Crystal & Symmetry & Method & Remark & Mixing enthalpy with respect to Pm InGa3P3As and Pm InAl3P3As [meV/atom] \\
\hline
InAlGa2P3As & Pm & PBEsol+D3(BJ) & doubtful: it includes the strain energy of another functional's geometry & -1.849 \\